Calculated properties

compound	case	functional	remark	result
the aqueous equilibrium [Hf(C2H3O2)2(OH)2(H2O)2] ⇌ [Hf(C2H3O2)2(OH)3(H2O)]⁻ + H⁺	ligand, in any protonation state: acetate	PBE0-D3(BJ)/SMD//B3LYP-D4 with no outer waters and a literature proton hydration energy	the same calculation in ωB97M-V/SMD missed its lab check; the method's mean absolute error on like measurements is 4.1 log units	−log Ka at 25 °C 7.7
nitrided SiO2 on the polar faces of 4H-SiC	O vacancy (charge 0; 3.4 Å into the amorphous SiO2 from the interface at the C face (000-1) of 4H-SiC; nearest its centre are Si at 1.2 Å, Si at 1.4 Å and O at 2.2 Å) in a stack	PBEsol on HSE06 geometries	atoms' shifts narrowly missed their lab check; one small model of the interface	defect-induced initial-state O 1s binding-energy shift for one atom 2.5 Å from the defect center (higher-valued of 2 site types at that distance) 0.03 eV; initial-state O 1s XPS shift produced by the defect at a single atomic site 2.6 Å from its center -0.04 eV; initial-state O 1s XPS shift produced by the defect at a single atomic site 3.2 Å from its center 0.07 eV; initial-state O 1s XPS shift produced by the defect at a single atomic site 3.3 Å from its center 0.00 eV; initial-state Si 2p XPS shift produced by the defect at a single atomic site 3.3 Å from its center 0.06 eV; initial-state Si 2p XPS shift produced by the defect at a single atomic site 3.4 Å from its center 0.02 eV
(30-31)[1-210] symmetric tilt boundary in hexagonal close-packed Ru	60-site bicrystal, 2.7 Å wide at its narrowest, GBs every 12 Å, 450 eV basis cutoff, strained along the GB normal at 0 K with lateral lattice constants fixed, ε = 0 at the pristine bicrystal length, positive = tensile	RPBE	a lower structure of the boundary may exist; the cell's two boundaries interact; not fully relaxed	normal stress σ at a strain of 15% 17.1 GPa
a Ga vacancy near the interface of SiO2 on the polar faces of Al0.25Ga0.75N	5.8 Å into the Al0.25Ga0.75N from interface 1, the metal face, (0001), of Al0.25Ga0.75N against SiO2, at a site bonded to 4 N	HSE06 hybrid DFT	one site in one model; the defect moves or rebonds away from this site	net spin moment, q = +2 1 μ_B; minimum nitrogen–nitrogen separation across the vacancy in the +2 charge state 1.40 Å; largest local magnetic moment by Hirshfeld analysis, on N, charge state +2 0.43 μ_B
hydroxylated (-111) surface of monoclinic HfO2, bearing 2.3 terminal and 2.3 bridging OH groups per square nanometre	reaction O-H* + Mn(iPr-amd)2 → O-Mn(iPr-amd)* + HiPr-amd (first ligand exchange; iPr-amd = N,N'-diisopropylacetamidinato), surface supercell of 1.31 nm²	rev-vdW-DF2//r2SCAN+rVV10	r2SCAN+rVV10 missed its lab check on barriers; a barrierless path may exist	overall energy barrier including desorption (largest rise from any state to a later one) 0.78 eV
α-quartz SiO2(10-10) with 7.6 vicinal silanols per nm²	etch step (*O)3Si(OH) + HF(g) + H2O(g) → (*O)3SiF + H2O(g) + H2O(g) (HF replacing OH, with H2O as the proton's relay), 1.31 nm² cell	HSE06-D3(BJ)//r2SCAN+rVV10	r2SCAN+rVV10 missed its lab check on barriers; the saddle may be that of another motion	ΔE‡ relative to the adsorbed reactants 1.32 eV; TS energy relative to isolated reactants -0.02 eV; activation energy of the reverse reaction starting from the adsorbed products 1.30 eV; overall energy barrier (largest increase from any state to a subsequent one, including desorption) 1.40 eV
diamond (C)	Sn–vacancy pair, charge -1, spin 1/2, about C2h symmetry, nucleus: C with 3 C at 1.51 Å and 1 Sn at 2.08 Å, 2.84 Å from the atom with the most spin, mean of 2 alike	r2SCAN on HSE06 geometries	in a test radical the isotropic part was over 25% off the all-electron value	¹³C Fermi contact term a -9.93 MHz; dipolar ¹³C hyperfine coupling constant T (A∥ = a_iso + 2T) -1.01 MHz
amorphous mixed oxide of indium, gallium and zinc in the atomic proportions 1:3:6	Ga atom (bonded to 4 O; 3.35 Å from the defect) at an O vacancy (charge 0; the missing O was bonded to 2 Ga and 1 Zn; nearest metals Ga at 1.5 Å, Ga at 1.6 Å, Zn at 2.4 Å, Ga at 3.3 Å and Zn at 3.5 Å)	LAK on r2SCAN geometries	such values missed their lab check; a learned potential made the glass	NQCC C_Q for Ga-71 11.2 MHz